Simulation summary

Within LAK on r2SCAN geometries, an O atom (bonded to 1 Ga and 2 Zn at 1.80 to 1.97 Å) in amorphous InGaZnO4 (cooled at 270 K/ps) (defect-free, quenched sample 8) (remark: such values missed their lab check; a learned potential made the glass) is found to have a quadrupole coupling C_Q of ¹⁷O of 4.22 MHz. the gas-phase dissociation Ir(acac)(C2H4) → Ir(acac) + C2H4 (acac: acetylacetonato) was studied in r2SCAN-D4//ωB97X-D3(BJ) (remark: not checked against measurements), where its bond dissociation energy at 0 K equals 2.60 eV. AlCl₃I(a) → AlCl₃(a) + I(a) on the Al-terminated (110) face of Al₃Ta was studied in RPBE//rev-vdW-DF2, where its activation barrier from the adsorbed reactant equals 0.66 eV. Within TASK on r2SCAN geometries, heavily doped β-Ga₂O₃ (C2/m) in which Ge occupies 2.5% of the Ga positions (N_Ge = 9.5×10²⁰ cm⁻³) (periodic neutral impurity centers of C1h symmetry, 4 O in the first coordination shell, pristine r2SCAN lattice vectors, non-SOC calculation) (remark: the same calculation in HSE06 missed its lab check; another form is close in energy, and other methods may prefer it) is found to have an optical effective mass along a (undoped host with as many electrons in rigid bands) of 0.456 m_e, an optical effective mass along b (undoped host with as many electrons in rigid bands) of 0.433 m_e and an optical effective mass normal to a and b (undoped host with as many electrons in rigid bands) of 0.427 m_e. The point defect F_Sb in Al1 Sb1 was studied in r2SCAN+rVV10, where its distance from the F atom to its nearest neighbour, Al (charge +2) equals 1.92 Å, its displacement of the F atom from the lattice site (charge +2) equals 1.10 Å, its distance from the F atom to its nearest neighbour, Al (charge -2) equals 1.80 Å and its displacement of the F atom from the lattice site (charge -2) equals 1.34 Å. The point defect Mo_B in monoclinic Al7 B1 N8 (space group Cm, No. 8) (alloy with an ordered atomic arrangement) was studied in r2SCAN, where its distance from the Mo atom to its nearest neighbour, N (charge +3) equals 1.86 Å, its displacement of the Mo atom from the lattice site (charge +3) equals 0.14 Å, its distance from the Mo atom to its nearest neighbour, N (charge +2) equals 1.89 Å, its displacement of the Mo atom from the lattice site (charge +2) equals 0.20 Å, its distance from the Mo atom to its nearest neighbour, N (charge +1) equals 1.99 Å and its displacement of the Mo atom from the lattice site (charge +1) equals 0.26 Å. Within transition-state theory on optB88-vdW//r2SCAN+rVV10, the reaction Ru(tmm)(CO)3 → Ru(tmm)(CO)2* + CO (Ru(tmm)(CO)3 = tricarbonyl(trimethylenemethane)ruthenium) at a full inhibitor layer of benzenethiol (bound by PhSH + NH2* → C6H5S* + NH3; 3.4 per nm²) on amorphous Si3N4 with 4.3 NH2 and 4.3 NH per nm² (1.16 nm² cell, gas at 10 Pa) (remark: not checked against measurements; a higher saddle may lie on the way; from a constrained structure, not a true saddle; its edge-sharing tetrahedra may be unusually reactive; one patch of a glass that a learned potential made; the slab has a lower form; with estimated vibrations) is found to have a log10 of the net rate per site in s⁻¹, ignoring competing reactions (150 °C) of -28.7, a log10 of the net rate per site in s⁻¹, ignoring competing reactions (250 °C) of -23.2 and a log10 of the net rate per site in s⁻¹, ignoring competing reactions (350 °C) of -19.5. C on O's site next to interstitial Cu in alpha-Al2O3 (space group R-3c) (charge -1, C1 symmetry, local vibrational mode: the highest of 2) was studied in r2SCAN (remark: its lab check passed, but had no case like this), where its harmonic wavenumber equals 1033 cm-1 and its harmonic wavenumber (¹³C in place of ¹²C at the defect's C) equals 1000 cm-1. the gas-phase dissociative electron attachment e⁻ + HfF4(PMe3) → HfF3(PMe3)⁻ + F was studied in B2GP-PLYP-D3(BJ)//ωB97X-D3(BJ) (remark: not checked against measurements), where its thermochemical threshold energy at 0 K equals 6.58 eV. the surface reaction Mo(NH₂)F₄(ads) + H(ads) → Mo(NH₂)F₃(ads) + HF(ads) on Mo/N-terminated β-Mo₂N(001) was studied in harmonic transition-state theory on r2SCAN+rVV10//rev-vdW-DF2 (remark: the same calculation in rev-vdW-DF2 missed its lab check on barriers; may include the slab's own magnetism; the barrier may be too low, as DFT didn't follow the whole path), where its log10 of the forward rate constant in s⁻¹ (200 °C, per site at unit coverages) equals -10.1, its log10 of the forward rate constant in s⁻¹ (300 °C, per site at unit coverages) equals -5.9, its log10 of the forward rate constant in s⁻¹ (400 °C, per site at unit coverages) equals -2.9 and its log10 of the backward rate constant in s⁻¹ (300 °C, per site at unit coverages) equals 4.9. Within r2SCAN+rVV10//rev-vdW-DF2, the elementary step RuCl₂(ads) + H(ads) → RuCl(ads) + HCl(ads) on the Al-terminated (100) surface of RuAl (remark: this method puts whole depositions too far uphill) is found to have a reaction energy (each species adsorbed separately) of 1.38 eV. The (V_Ga–B_Ga) defect complex in Ga1 N1 (charge 0, spin 3/2, about C1 symmetry, nucleus: Ga with 4 N at 1.92 to 2.00 Å, 2.0 Å from the atom with the most spin) was studied in HSE06 (remark: the isotropic part lacks core polarization), where its isotropic ⁶⁹Ga hyperfine coupling a equals -31.6 MHz and its axial ⁶⁹Ga hyperfine coupling b (A∥ = a + 2b) equals 1.04 MHz. Within rev-vdW-DF2, HCl on clean Ta(110) (non-dissociative adsorption, θ = 0.81 nm⁻²) (remark: at best metastable, as a reacted form is lower in r2SCAN+rVV10) is found to have a shortest bond from adsorbate Cl to surface Ta of 2.78 Å. The reaction Ru(EtCp)2 → C14H17Ru* + H* (by C-H scission; Ru(EtCp)2 = bis(ethylcyclopentadienyl)ruthenium) at a full inhibitor layer of acetylacetone (enol) (bound by Hacac → C5H7O2* + ½ H2; 2.5 per nm²), less one molecule per cell, on clean Ru(0001) (in-plane cell area 1.57 nm²) was studied in r2SCAN+rVV10, where its reacting C-H distance at the transition state equals 1.56 Å, its reacting H-Ru distance at the transition state equals 1.69 Å and its reacting C-Ru distance at the transition state equals 2.14 Å. The (V_Si–Sn_Si) defect complex in Si (charge +1, spin 1/2, about C2h symmetry, nucleus: Sn with 6 Si at 2.87 to 2.89 Å, part of the defect, 2.87 Å from the atom with the most spin) was studied in HSE06 (remark: sensitive to the k-mesh; the isotropic part lacks core polarization), where its principal ¹¹⁹Sn hyperfine value (smallest in size) equals 513 MHz, its principal ¹¹⁹Sn hyperfine value (middle in size) equals 527 MHz and its principal ¹¹⁹Sn hyperfine value (largest in size) equals 582 MHz. Within optB88-vdW//rev-vdW-DF2, the reaction CH₂CHCHCO* + O* → CHCHCHCO* + OH* on the Rh(111) surface (remark: the same calculation in rev-vdW-DF2 missed its lab check) is found to have an activation barrier from the separately adsorbed reactants of 1.70 eV. A Ga atom (in CH3Ga; bonded to C, and to 3 Ir of the surface) of reacted GaMe3 (split into CH3Ga (on Ir) and 2 × CH3 (on Ir)) on clean Ir(111) (θ = 0.98 nm⁻²) was studied in r2SCAN ΔSCF on r2SCAN+rVV10 geometries (remark: its lab check passed, but had no case like this; its calibration, in a metal, may not carry over; other products may be lower), where its core-level Ga 2p3/2 binding energy (from the Fermi level, calibrated to one measured line) equals 1116.11 eV. Within LAK on r2SCAN geometries, bulk InP (F-43m) in which Si substitutes for 6.25% of the In (N_Si = 1.2×10²¹ cm⁻³) (regular array of uncharged dopant atoms, r2SCAN+rVV10-optimized cell of the undoped host, spin-orbit effects omitted) (remark: the same calculation in HSE06 missed its lab check) is found to have a theoretical change in the band gap on doping (between the host-like band edges) of -0.115 eV. Within r2SCAN, wurtzite GaN with Ca on 8.33% of the cation sites and Ti on 8.33% of the cation sites (stress-free, one quasi-random Ga40Ca4Ti4N48 cell, single domain) (remark: not checked against measurements) is found to have an elastic constant C11 of 302 GPa, an elastic constant C12 of 130 GPa, an elastic constant C13 of 104 GPa, an elastic constant C33 of 303 GPa and an elastic constant C44 of 81 GPa. Within a collision-limit estimate on ωB97M-V//PBE0-D3(BJ), the gas-phase reaction HfCp(OH)3 → HfCp(OH)2 + OH (remark: not checked against measurements) is found to have a log10 of an upper bound on the high-pressure rate constant in s⁻¹ (200 °C) of -39.5, a log10 of an upper bound on the high-pressure rate constant in s⁻¹ (300 °C) of -29.6 and a log10 of an upper bound on the high-pressure rate constant in s⁻¹ (400 °C) of -22.7. Within LAK on r2SCAN geometries, an O atom (bonded to 4 Zn; 2.72 Å from the defect) at interstitial H (charge -1; as H on metal; nearest metals Zn at 1.7 Å, Zn at 1.7 Å, Zn at 1.8 Å, Zn at 2.8 Å and In at 3.2 Å) in indium zinc oxide (amorphous, 1 In per 2 Zn) (remark: such values missed their lab check; a learned potential made the glass; it may ionize in a larger cell; usually not the lowest form at this charge) is found to have a quadrupole coupling C_Q of ¹⁷O of 1.84 MHz. Within r2SCAN+rVV10, the reaction Hf* + 4 F* + PEt3(g) → Hf vacancy + HfF4(PEt3)(g) at a top Hf atom (originally bonded to 6 F) on HfF₄ (100) (1.52 nm² slab cell) (remark: not checked against measurements) is found to have an overall reaction energy per atom removed of 2.58 eV. Within RPBE//rev-vdW-DF2, Mo(111) with adsorbed SiI₃ (remark: the same calculation in rev-vdW-DF2 missed its lab check; some starts fell apart, so it may be short-lived) is found to have a formation energy (against HI(g), SiH4(g) and H2(g)) of -4.13 eV. A Zn atom (bonded to 5 O at 1.99 to 2.17 Å) in a-InGaZnO (In:Ga:Zn = 2:1:2) (quenched, defect-free, sample ID 3) was studied in HSE06 on r2SCAN geometries (remark: such values missed their lab check; a learned potential made the glass), where its quadrupole coupling C_Q of ⁶⁷Zn equals -10.2 MHz. Within LAK on r2SCAN geometries, an H atom (neighbours In at 1.89 Å (which has 4 O), In at 2.06 Å (5 O); nearest O at 2.80 and 2.85 Å) at an O vacancy holding one H (charge +1; as H on metal; the missing O was bonded to 2 In and 1 Zn; nearest metals In at 2.1 Å, In at 2.1 Å, Zn at 2.2 Å, In at 3.2 Å and Zn at 3.2 Å) in a-InGaZnO (In:Ga:Zn = 5:1:3) (remark: such values missed their lab check, which had only other elements; a learned potential made the glass) is found to have a quadrupole coupling C_Q of ²H of 0.050 MHz and a field-gradient asymmetry η of 0.26. The reaction SiH2Cl2(g) → SiHCl2* + H* (dissociative adsorption; SiHCl2 goes to the Ge atom and H to the Si atom) at two neighbouring rebonded atoms at a step's foot (bare Si and bare Ge) on otherwise H-saturated Si(001)(2×1) containing rebonded SB steps (in-plane supercell area 4.73 nm²) was studied in RPBE//r2SCAN+rVV10 (remark: not checked against measurements), where its adsorption energy before reaction (negative if bound) equals 0.04 eV and its reaction energy (from the separated reactants to the product) equals -1.72 eV. atomic I adsorbed on Ni-terminated δ-Ni2Si(100) (axes b < a < c) was studied in detailed balance with unit sticking on optB88-vdW//rev-vdW-DF2 (remark: the same calculation in rev-vdW-DF2 missed its lab check on binding energies), where its log10 of the desorption rate constant in s⁻¹ (200 °C) equals -18.1, its log10 of the desorption rate constant in s⁻¹ (300 °C) equals -12.5 and its log10 of the desorption rate constant in s⁻¹ (400 °C) equals -8.5. N on O's site in MgO (space group Fm-3m) (neutral, 1 unpaired electron, 1e20 defects/cm³, 300 K, relaxation-time approximation) was studied in PBEsol (partly with r2SCAN force constants) + T-matrix and Boltzmann transport (remark: the same calculation in r2SCAN missed its lab check; leaves out scattering by the defect's spin or reorientation; the change in the bonds probably reaches beyond the atoms calculated; sensitive to a small gap between the defect's levels), where its phonon frequency (below which 50% of the heat is carried) equals 6.3 THz and its phonon mean free path (below which 50% of the heat is carried) equals 28 nm. Within detailed balance with unit sticking on r2SCAN+rVV10//rev-vdW-DF2, HfI3 adsorbed on Si-terminated HfSi(210) (axes b < c < a) (remark: the same calculation in rev-vdW-DF2 missed its lab check on binding energies) is found to have a log10 of the desorption rate constant in s⁻¹ (200 °C) of -29.5, a log10 of the desorption rate constant in s⁻¹ (300 °C) of -21.3 and a log10 of the desorption rate constant in s⁻¹ (400 °C) of -15.5. cubic Ba1 Bi3 (space group Pm3̄m, No. 221) was studied in PBEsol + Boltzmann transport with electron-phonon scattering (remark: the same calculation in r2SCAN missed its lab check; without dispersion, so weakly bound layers or chains may lie too far apart; the lattice has imaginary phonons at 295 K in one or more functionals), where its phonon-limited resistivity at 295 K equals 39.4 μΩ cm and its electron mean free path at 295 K, as ρλ over the phonon-limited resistivity equals 3.29 nm. The (V_Si–P_Si) defect complex in hafnon (HfSiO₄) (lowest formation energy configuration for each q) was studied in HSE06 (remark: the supercell may bias an open shell's anisotropy; not checked against measurements), where its lowest principal value of the elastic dipole (positive if it expands the crystal) (charge 0) equals -8.5 eV, its middle principal value of the elastic dipole (positive if it expands the crystal) (charge 0) equals 4.9 eV and its highest principal value of the elastic dipole (positive if it expands the crystal) (charge 0) equals 9.7 eV. an O vacancy with added H near the interface of amorphous Al2O3 on amorphous InGa3Zn2O8 (0.8 Å into the amorphous InGa3Zn2O8 from interface 2) was studied in HSE06 (remark: one site in one model; a lower structure may be missing; the passivant doesn't stay bonded at the defect; includes a wider rearrangement of the stack; not checked against measurements), where its binding energy (positive if bound) relative to interstitial H 5.5 Å into the amorphous InGa3Zn2O8 (Fermi level at the VBM of amorphous InGa3Zn2O8) equals -0.08 eV, its binding energy (positive if bound) relative to interstitial H 5.5 Å into the amorphous InGa3Zn2O8 (Fermi level at mid-gap of amorphous InGa3Zn2O8) equals -0.08 eV and its binding energy (positive if bound) relative to interstitial H 5.5 Å into the amorphous InGa3Zn2O8 (Fermi level at the CBM of amorphous InGa3Zn2O8) equals -0.08 eV.